DFT results

crystal  case  functional  enthalpy relative to the P63/mmc phase [meV/atom]
WC-type NbN  at a pressure of 1.5 GPa  RPA@r²SCAN  -213.4